crystal & symmetry & system & theory & remark & result \\
\hline
orthorhombic FeScB₂ & Pnma & - & DFT-r2SCAN & - & maximum atomic magnetic moment μ_max 1.30 μB; volume magnetization μ0M 0.30 T; modulus of the electron spin polarization P(EF) 37 %; E(lowest non-FM order) − E(FM) 20 meV per magnetic atom \\
monoclinic CuSe₂O₆ & Cc & (010) surface & r2SCAN+U+rVV10 & perhaps lowered by a distortion & specific surface energy 0.5 J/m² \\